Calculated properties

Crystal & Method & Remark & Result \\
\hline
amorphous Ge₀.₁₆Sb₀.₁₉Te₀.₂₂S₀.₄₃ & r²SCAN+rVV10 & a learned potential made the glass & vibrational specific heat (harmonic, T = 500 K) 0.316 J/(g K); vibrational specific heat (harmonic, T = 600 K) 0.319 J/(g K) \\
amorphous Ta77La12Al11 oxide & r²SCAN+rVV10 & a learned potential made the glass & vibrational specific heat (harmonic, T = 100 K) 0.134 J/(g K); vibrational specific heat (harmonic, T = 150 K) 0.195 J/(g K); vibrational specific heat (harmonic, T = 200 K) 0.243 J/(g K); vibrational specific heat (harmonic, T = 250 K) 0.280 J/(g K); vibrational specific heat (harmonic, T = 300 K) 0.308 J/(g K); vibrational specific heat (harmonic, T = 400 K) 0.345 J/(g K) \\
amorphous Sn40Zn29Al18Ga13 oxide & r²SCAN+rVV10 & a learned potential made the glass & vibrational specific heat (harmonic, T = 100 K) 0.185 J/(g K); vibrational specific heat (harmonic, T = 150 K) 0.278 J/(g K); vibrational specific heat (harmonic, T = 200 K) 0.352 J/(g K); vibrational specific heat (harmonic, T = 250 K) 0.409 J/(g K); vibrational specific heat (harmonic, T = 300 K) 0.451 J/(g K); vibrational specific heat (harmonic, T = 400 K) 0.505 J/(g K) \\
amorphous As₀.₂Sb₀.₂₇Te₀.₅₃ & r²SCAN+rVV10 & a learned potential made the glass & vibrational specific heat (harmonic, T = 500 K) 0.214 J/(g K); vibrational specific heat (harmonic, T = 600 K) 0.215 J/(g K) \\
amorphous Si–C (45 at.% Si and 55 at.% C, mass density 2.660 g cm⁻³) & r²SCAN+rVV10 & a learned potential made the glass; the glass is under strong stress & vibrational specific heat (harmonic, T = 100 K) 0.159 J/(g K); vibrational specific heat (harmonic, T = 150 K) 0.338 J/(g K); vibrational specific heat (harmonic, T = 200 K) 0.511 J/(g K); vibrational specific heat (harmonic, T = 250 K) 0.658 J/(g K); vibrational specific heat (harmonic, T = 300 K) 0.776 J/(g K); vibrational specific heat (harmonic, T = 400 K) 0.942 J/(g K) \\
amorphous In₀.₅Sn₀.₂₈Al₀.₁₆Zn₀.₀₆O₁.₆₁ & r²SCAN+rVV10 & a learned potential made the glass & vibrational specific heat (harmonic, T = 500 K) 0.466 J/(g K); vibrational specific heat (harmonic, T = 600 K) 0.482 J/(g K) \\
amorphous Al75W25 & r²SCAN & a learned potential made the glass; some cells are partly ordered & vibrational specific heat (harmonic, T = 500 K) 0.362 J/(g K); vibrational specific heat (harmonic, T = 600 K) 0.367 J/(g K) \\
amorphous Al₀.₃₈La₀.₃₁Hf₀.₂₄Zr₀.₀₇O₁.₆₅₅ & r²SCAN+rVV10 & a learned potential made the glass & vibrational specific heat (harmonic, T = 500 K) 0.455 J/(g K); vibrational specific heat (harmonic, T = 600 K) 0.471 J/(g K) \\
amorphous As14Ge11Se48Te27 & r²SCAN+rVV10 & a learned potential made the glass & vibrational specific heat (harmonic, T = 500 K) 0.270 J/(g K); vibrational specific heat (harmonic, T = 600 K) 0.271 J/(g K) \\
amorphous silicon aluminum oxynitride (Al/(Si+Al) = 0.07, N/(N+O) = 0.93) & r²SCAN+rVV10 & a learned potential made the glass & vibrational specific heat (harmonic, T = 500 K) 0.956 J/(g K); vibrational specific heat (harmonic, T = 600 K) 1.03 J/(g K) \\
amorphous SiO₂–PbO (66.7 mol% SiO₂, 33.3 mol% PbO) & r²SCAN+rVV10 & a learned potential made the glass & vibrational specific heat (harmonic, T = 500 K) 0.479 J/(g K); vibrational specific heat (harmonic, T = 600 K) 0.504 J/(g K) \\
amorphous P₀.₀₉Te₀.₄Se₀.₅₁ & r²SCAN+rVV10 & a learned potential made the glass & vibrational specific heat (harmonic, T = 500 K) 0.261 J/(g K); vibrational specific heat (harmonic, T = 600 K) 0.262 J/(g K) \\